DFT results

MS0 run on TiMo2Se2Te4 (space group P3m1), neutral V_Mo center (site 2 of 2), relative to the pure elements, supercell of 36 atoms (remark: doubtful: it includes the strain energy of another functional's geometry) finished: defect formation enthalpy ΔH_f = 3.2 eV
HSEsol run on Ag2Cr2TiSe6 (space group P-31m) finished: largest atomic spin magnetic moment = 3.164 μ_B